Computed values

1. P2Pa in P4/nmm, neutral Pa vacancy defect (Vac_Pa), simulation box of 24 atoms: r2SCAN density of states within about 0.4 eV of the Fermi level 0.527 states/eV per atom
2. Mo2VSe6 in Cm, neutral Se vacancy (site 5 of 6), 27-atom cell, from the pure elements: MACE-MPA-0 (machine-learned potential) (remark: doubtful: it includes the strain energy of another functional's geometry) formation energy 2.15 eV
3. Li3BaTa4O12 in Im-3, neutral O vacancy, 40-atom cell, from the pure elements: r2SCAN formation energy 6.97 eV
4. Hf2MgNi2, (100) thin film, about 7 Å thick, orientation given in the ordered crystal's axes, with zirconium in place of the outermost hafnium: rev-vdW-DF2 work function 3.97 eV